Computed values

Q: What does BLYP give for the (100) surface of PdIn2 (I4/mcm) (13.1 Å film)?
A: The DOS near E_F (about ±0.2 eV) is 0.420 states/eV per atom.